According to optB88-vdW//r²SCAN+rVV10, the reaction O-H* + Ru(EtCp)2 → O-Ru(EtCp)* + EtCpH (Ru(EtCp)2 = bis(ethylcyclopentadienyl)ruthenium) at a full inhibitor layer of (dimethylamino)trimethylsilane (bound by SiMe3(NMe2) + H* → SiC3H9* + C2H7N; 2.8 per nm²), less one molecule per cell, on (0001) facet of wurtzite-type ZnO bearing 5.6 bridging hydroxyl (OH) groups per square nanometer (1.44 nm² periodic slab model) (remark: not checked against measurements; the polar slab has an unscreened field) has a ΔE_rxn (separated reactants → adsorbed products) of 0.62 eV.
At the transition-state theory on r²SCAN+rVV10 level, the reaction [C8H17O3P]H* + MoCl5 → [C8H17O3P]MoCl4* + HCl at a full inhibitor layer of octylphosphonic acid (bound by OctPO3H2 → PC8H18O3* + ½ H2; 5.0 per nm²), less one molecule per cell, on bare TiN(100) surface (A = 1.78 nm², P = 10 Pa) (remark: not checked against measurements; an unconfirmed saddle; each molecule is taken to wait as the bound ion; the adsorbed precursor is ionized, so this holds only at about one per cell; the separated products may be too high; with estimated vibrations) shows a log10(r_net / s⁻¹) per site at 250 °C, competing reactions neglected of 1.2, a log10(r_net / s⁻¹) per site at 400 °C, competing reactions neglected of 1.3 and a log10(r_net / s⁻¹) per site at 550 °C, competing reactions neglected of 0.7.
According to transition-state theory on r²SCAN+rVV10, the reaction C2F3O2* + H2 → CF3COOH + H* at a full inhibitor layer of CF3COOH (bound by CF3COOH + OH* → C2O2F3* + H2O; 3.4 per nm²) on amorphous SiO2 film surface with an areal OH density of 4.1/nm² (A = 1.45 nm², P = 10 Pa) (remark: this method missed its lab check on layers' densities and losses; one patch of a glass that a learned potential made; the loss may only thin the layer; the slab has a lower form) has a log10(r_net / s⁻¹) per site at 150 °C, competing reactions neglected of -20.0, a log10(r_net / s⁻¹) per site at 250 °C, competing reactions neglected of -15.8, a log10(r_net / s⁻¹) per site at 350 °C, competing reactions neglected of -13.0 and a log10(r_net / s⁻¹) per site at 450 °C, competing reactions neglected of -10.9.
According to transition-state theory on optB88-vdW//r²SCAN+rVV10, the reaction Ru(EtCp)2 → C14H17Ru* + H* (by C-H scission; Ru(EtCp)2 = bis(ethylcyclopentadienyl)ruthenium) at a full inhibitor layer of butyltrihydroxysilane (bound by Si(nBu)(OH)3 → SiC4H11O3* + ½ H2; 5.4 per nm²), less one molecule per cell, on clean Cu(111) surface (A = 1.48 nm², P = 10 Pa) (remark: not checked against measurements; a higher saddle may lie on the way; an unconfirmed saddle; assumes that the H is carried off; the inhibitors move aside, over an unknown barrier; the reference layer relaxed to a lower form; with estimated vibrations) has a log10(r_net / s⁻¹) per site at 150 °C, competing reactions neglected of -26.5, a log10(r_net / s⁻¹) per site at 250 °C, competing reactions neglected of -21.5 and a log10(r_net / s⁻¹) per site at 350 °C, competing reactions neglected of -18.1.
At the transition-state theory on r²SCAN+rVV10 level, the reaction [C4H7O2]* + Hf(NMe2)4 → NMe2* + [C4H7O2]Hf(NMe2)3* (Hf(NMe2)4 = tetrakis(dimethylamido)hafnium) at a full inhibitor layer of butanoic acid (bound by nPrCOOH + OH* → C4H7O2* + H2O; 5.0 per nm²), less one molecule per cell, on amorphous HfO2 with 6.7 OH per nm² (1.19 nm² cell, gas at 10 Pa) (remark: not checked against measurements; a higher saddle may lie on the way; from a constrained structure, not a true saddle; one patch of a glass that a learned potential made; with estimated vibrations) shows a log10 of the attempt frequency for reaction from the adsorbed state in s⁻¹ at 250 °C of 9.2 and a common logarithm of the forward reaction rate coefficient (per second, from the adsorbed state) at 250 °C of -20.1.
At the transition-state theory on r²SCAN+rVV10 level, the reaction [C6H5N]H* + Si(NCO)4 → [C6H5N]Si(NCO)3* + HNCO at a full inhibitor layer of aniline (bound by aniline → C6H6N* + ½ H2; 2.6 per nm²) on clean Mo(110) surface (A = 1.54 nm², P = 10 Pa) (remark: not checked against measurements; a higher saddle may lie on the way; no saddle was found; the products lie above the transition state; with estimated vibrations) shows a log10(r_net / s⁻¹) per site at 150 °C, competing reactions neglected of -9.0, a log10(r_net / s⁻¹) per site at 250 °C, competing reactions neglected of -8.5 and a log10(r_net / s⁻¹) per site at 350 °C, competing reactions neglected of -8.1.
At the rev-vdW-DF2//r²SCAN+rVV10 level, the reaction Ge-H* + Si3H8 → Ge-SiH(SiH3)2* + H2 on Si0.5Ge0.5(100)-(2×1):H (1 H per dimer atom) (1.22 nm² periodic slab model) (remark: r2SCAN+rVV10 missed its lab check on barriers; one random arrangement of the alloy) shows a ΔE‡ (from the adsorbed state) of 1.64 eV and an E_TS relative to the separated reactants of 1.19 eV.
According to HSE06-D3(BJ)//r²SCAN+rVV10, MoCl5 adsorbed on a full inhibitor layer of ethanol (bound by EtOH + OH* → C2H5O* + H2O; 4.5 per nm²), less one molecule per cell, on hydroxylated m-ZrO2(-111) with 4.5 × 10¹⁴ bridging OH/cm² (1.33 nm² periodic slab model) (remark: not checked against measurements; includes a rearrangement of the surface) has a ΔE_ads for the molecularly adsorbed state (negative = stable) of -2.07 eV.
According to transition-state theory on r²SCAN+rVV10, dicarbonyl(cyclopentadienyl)(ethyl)ruthenium adsorbed on native-oxide model for ruthenium consisting of a disordered RuO2 layer on Ru(0001) with 3.8 OH per square nanometre (A = 1.57 nm², P = 10 Pa) (remark: not checked against measurements; one patch of a glass that a learned potential made) has a log10(θ) at adsorption-desorption equilibrium for the intact molecule, 250 °C, reactions ignored of -4.1.
At the transition-state theory on optB88-vdW//r²SCAN+rVV10 level, the reaction HfCl4 → HfCl3* + Cl* at a full inhibitor layer of aniline (bound by aniline → C6H6N* + H*; 2.7 per nm²) on bare amorphous Al2O3 (1.11 nm² cell, gas at 10 Pa) (remark: not checked against measurements; one patch of a glass that a learned potential made; other bonds change too; the product can fall back, so it assumes a further step that takes 1 s; with estimated vibrations) shows a log10(r_net / s⁻¹) per site at 150 °C, competing reactions neglected of -13.2, a log10(r_net / s⁻¹) per site at 250 °C, competing reactions neglected of -12.4 and a log10(r_net / s⁻¹) per site at 350 °C, competing reactions neglected of -12.6.
At the transition-state theory on HSE06-D3(BJ)//r²SCAN+rVV10 level, H2O adsorbed on a full inhibitor layer of 1,2,4-triazole (bound by triazole + NH2* → C2H2N3* + NH3; 3.4 per nm²) on amorphous Si3N4 with 4.3 NH2 and 4.3 NH per nm² (1.16 nm² cell, gas at 10 Pa) (remark: r2SCAN+rVV10 missed its lab check on layers' densities and losses; one patch of a glass that a learned potential made; the slab has a lower form) shows a log10(θ) at adsorption-desorption equilibrium for the intact molecule, 250 °C, reactions ignored of -6.3.
According to transition-state theory on r²SCAN+rVV10, the reaction MoO(OH)(acac)2* + H2 → (MoO(OH)(acac)2·H2)* (with its H-H bond parted) on AlN(0001), with NH2 on three in four of the top Al atoms and NH3 on the rest, carrying the product of N-H* + MoO2(acac)2 → N-MoO(OH)(acac)2* (A = 1.00 nm², P = 10 Pa) (remark: not checked against measurements; its electronic state is in doubt; the path was followed in a higher electronic state; the polar slab has an unscreened field; the precursor's own reaction is doubtful; the product can fall back, so it assumes a further step that takes 1 s; the reference surface relaxed to a lower form; with estimated vibrations) has a log10(r_net / s⁻¹) per site at 150 °C, competing reactions neglected of -14.7, a log10(r_net / s⁻¹) per site at 250 °C, competing reactions neglected of -12.1, a log10(r_net / s⁻¹) per site at 350 °C, competing reactions neglected of -11.7 and a log10(r_net / s⁻¹) per site at 450 °C, competing reactions neglected of -11.5.
At the transition-state theory on rev-vdW-DF2//r²SCAN+rVV10 level, the reaction Mo(C6H6)2 → Mo(C6H6)* + C6H6 on amorphous TiO2 with 4.1 OH per nm² (1.46 nm² cell, gas at 10 Pa) (remark: this method missed its lab check on sticking probabilities; a lower path may exist; a spin crossing wasn't calculated; a structure isn't fully relaxed; one patch of a glass that a learned potential made; the saddle covers only part of the step; the saddle may be that of another motion) shows a log10 of the probability of reaction per gas-surface collision at 250 °C of -5.7.
At the HSE06-D3(BJ)//r²SCAN+rVV10 level, MoCl5 adsorbed on a full inhibitor layer of aniline (bound by aniline + OH* → C6H6N* + H2O; 3.3 per nm²) on hydroxylated hexagonal La2O3(0001), with 10.0 OH per nm² (1.20 nm² cell) (remark: not checked against measurements; the adsorbed precursor is ionized, so this holds only at about one per cell; the slab has a lower form; the surface has many forms, and lower ones may exist) shows a ΔE_ads for the molecularly adsorbed state (negative = stable) of -1.26 eV.
At the r²SCAN+rVV10 level, the reaction ZrCp(NMe2)3 → Zr(C5H5)(NMe2)2* + NMe2* (ZrCp(NMe2)3 = (cyclopentadienyl)tris(dimethylamido)zirconium) at a full inhibitor layer of butanethiol (bound by BuSH → C4H9S* + ½ H2; 6.1 per nm²) on clean W(110) surface (1.48 nm² periodic slab model) (remark: not checked against measurements; a surface atom is drawn up, over an unknown barrier; from a constrained structure, not a true saddle) shows an E_TS relative to the separated reactants of 9.32 eV, a ΔE‡ (from the adsorbed state) of 9.82 eV and a shift of the transition-state energy by the inhibitor, inhibited less uninhibited surface, each at its best site of 12.60 eV.
According to r²SCAN+rVV10, the reaction O-H* + Hf(OtBu)4 → O-Hf(OtBu)3* + tBuOH (Hf(OtBu)4 = tetrakis(tert-butoxo)hafnium) on amorphous Si2N2O with 1.7 NH2, 3.4 OH and 3.4 NH per nm² (1.18 nm² cell) (remark: this method missed its lab check on barriers; a lower, reacted state exists; crowded by its periodic images; its edge-sharing tetrahedra may be unusually reactive; one patch of a glass that a learned potential made; the slab has a lower form) has a ΔE‡ (from the adsorbed state) of 0.34 eV.